Simulation summary

Ca3Pd4Al4 (space group I-42m, #121), neutral Ca vacancy, calculated in a cell of 33 atoms / r2SCAN meta-GGA / electronic density of states near the Fermi level (within about 0.4 eV): 0.461 states/eV per atom
TiNbRu2 (space group P4/mmm, #123), neutral Nb vacancy, calculated in a cell of 32 atoms / HSE06 hybrid DFT / electronic density of states near the Fermi level (within about 0.4 eV): 0.342 states/eV per atom
Ti2Mo5 (space group R-3m, #166) / DFT (PBEsol) / C33: 322.1 GPa / C44: 101.2 GPa / Poisson's ratio ν_H in the Hill approximation: 0.342 / polycrystalline longitudinal elastic wave velocity v_l: 6.114 km s⁻¹ / transverse elastic wave velocity in the polycrystal: 2.997 km s⁻¹ / Debye temperature (elastic): 404.0 K
rock-salt HfC (space group Fm-3m) / HSE06 hybrid DFT / electronic density of states near the Fermi level (within about 0.4 eV): 0.104 states/eV per atom
InGa3Al2P6 (space group Pmm2, #25) / DFT (PBEsol) / calculated maximum bandgap in the neighbourhood of the Fermi energy: 1.374 eV / calculated energy separation between the highest filled and lowest empty states: 1.374 eV
InAl3N2P2 (space group P3m1), Si substituting for Al (site 2 of 3), 1 in 12 / r2SCAN meta-GGA / length of lattice vector a: 3.517 Å / unit-cell parameter c: 12.04 Å / mean dopant-site bond length (CN = 3): 1.870 Å / change in cell volume per atom: -0.054 %
ZrRh5Al4 (space group P4/mmm, #123) / vdW-DF3-opt1 / calculated bandgap energy: 0.0 eV
Sb3AsS6 (space group P2_1/m, #11), nanosheet, 2-layer / HSEsol / ionization potential (IP): 5.7 eV
LiLuS2 (space group I4_1/amd, #141), (101)-oriented surface, 9.5 Å thick / HSE06 hybrid DFT / calculated smallest valence-to-conduction band gap at the same k-point: 3.661 eV
CaFeTaO5 (space group C2/c, #15), neutral Fe antisite on the Ca site, calculated in a cell of 32 atoms / DFT (PBEsol) / total magnetization of the cell: 4.002 μ_B / highest spin moment of any atom: 3.812 μ_B
Ag2SnS2Te (space group Cmc2_1, #36), (100)-oriented surface, 18.4 Å thick / GAM / electron affinity χ: 4.2 eV
Ru7Ni3 (space group P-6m2, #187) / BLYP / E_form: 0.1 eV per atom
Sr2Zn6Sn3 (space group P31m), neutral Zn vacancy (8-fold site), 33-atom cell / r2SCAN meta-GGA / electronic density of states near the Fermi level (within about 0.4 eV): 0.298 states/eV per atom
Pt2Au2Cu3 (space group P-1, #2) / r2SCAN+SOC / electronic density of states near the Fermi level (within about 0.2 eV): 0.391 states/eV per atom
CuGa5 (space group I4/mcm), Ni substituting for Cu, 1 in 4 / DFT (PBEsol) / substitution energy: -1.0 eV
wurtzstannite Cu2ZnSiSe4, B-on-Si substitution, 1 in every 4 substituted / HSE06 hybrid DFT / calculated maximum bandgap in the neighbourhood of the Fermi energy: 1.710 eV / calculated energy separation between the highest filled and lowest empty states: 0.000 eV [expt.: undoped Cu2ZnSiSe4 (orthorhombic, wurtzite-derived, Pmn21): band gap = 2.2 eV]
SrMgAu (space group Pnma, #62) / DFT (PBEsol) / Debye temperature (elastic): 191.6 K
β-MoSi2 (space group P6_222, #180), Au-on-Si substitution, 1 in every 18 substituted / rev-vdW-DF2 (remark: doubtful: it includes the strain energy of another functional's geometry) / substitution energy: 1.7 eV
GaGeSb (space group P-3m1, #164), neutral Ge vacancy, calculated in a cell of 24 atoms / DFT (PBEsol) / electronic density of states near the Fermi level (within about 0.4 eV): 0.290 states/eV per atom
Ca3Mg3In2 (space group P-62m), neutral Mg-on-In antisite, 24-atom cell / DFT-LDA / electronic density of states near the Fermi level (within about 0.4 eV): 0.671 states/eV per atom
LaZn4 (space group Cmcm, #63), neutral La vacancy, Zn-rich environment, 30 atoms per supercell / r2SCAN meta-GGA / formation energy E_f: 2.1 eV
LaPt4Zn2Al (space group R-3m, #166) / PET-MAD-S 1.6 (machine-learned potential) / C44: 40.36 GPa / Poisson's ratio ν_H in the Hill approximation: 0.334 / polycrystalline longitudinal elastic wave velocity v_l: 3.818 km s⁻¹ / transverse elastic wave velocity in the polycrystal: 1.908 km s⁻¹ / Debye temperature (elastic): 246.4 K
Ta3W2N5 (space group P-6m2) / r2SCAN meta-GGA / electronic density of states near the Fermi level (within about 0.4 eV): 0.358 states/eV per atom
BaPd2Al3 (space group P6/mmm, #191), Cu-on-Pd substitution, 1 in every 12 substituted / SCAN+rVV10 / electronic density of states near the Fermi level (within about 0.4 eV): 0.580 states/eV per atom